{"formula": "AgPtScO4", "sg": "No. 74", "xc": "r2SCAN", "oxygen 2p occupation number per atom": 4.9, "occupied O 2p band centre relative to the VBM [eV]": -3.96}
{"formula": "C8H6N4O2", "sg": "P21/c", "xc": "r²SCAN+rVV10", "nitrogen 2p occupation number per atom": 3.2, "occupied N 2p band centre relative to the VBM [eV]": -4.83}
{"formula": "YScZn", "sg": "No. 62", "xc": "r2SCAN", "yttrium 4d occupation number per atom": 2.6, "normalized first moment of the occupied Y 4d projected density of states about EF [eV]": -1.45, "scandium 3d occupation number per atom": 1.9, "normalized first moment of the occupied Sc 3d projected density of states about EF [eV]": -1.07, "zinc 3d occupation number per atom": 9.9, "normalized first moment of the occupied Zn 3d projected density of states about EF [eV]": -7.12}
{"formula": "CsSeS", "sg": "No. 2", "xc": "r²SCAN+rVV10", "cesium 5p occupation number per atom": 6.0, "occupied Cs 5p band centre relative to the VBM [eV]": -8.51, "selenium 4p occupation number per atom": 4.2, "occupied Se 4p band centre relative to the VBM [eV]": -3.50, "sulfur 3p occupation number per atom": 4.7, "occupied S 3p band centre relative to the VBM [eV]": -2.36}
{"formula": "SrAgGaF6", "sg": "P-31c", "xc": "r2SCAN", "fluorine 2p occupation number per atom": 5.7, "occupied F 2p band centre relative to the VBM [eV]": -3.65}
{"formula": "BaCeCrN4", "sg": "No. 11", "xc": "r2SCAN", "chromium 3d occupation number per atom": 4.2, "occupied Cr 3d band centre relative to the VBM [eV]": -3.13, "nitrogen 2p occupation number per atom": 4.0, "occupied N 2p band centre relative to the VBM [eV]": -1.97}
{"formula": "Ni5CuGe3", "sg": "No. 193", "xc": "r2SCAN", "nickel 3d occupation number per atom": 8.9, "normalized first moment of the occupied Ni 3d projected density of states about EF [eV]": -2.17, "copper 3d occupation number per atom": 9.7, "normalized first moment of the occupied Cu 3d projected density of states about EF [eV]": -3.40, "germanium 4s occupation number per atom": 1.5, "normalized first moment of the occupied Ge 4s projected density of states about EF [eV]": -9.99}
{"formula": "maricite-type AgMnVO4", "xc": "r²SCAN+U", "oxygen 2p occupation number per atom": 4.9, "occupied O 2p band centre relative to the VBM [eV]": -3.75}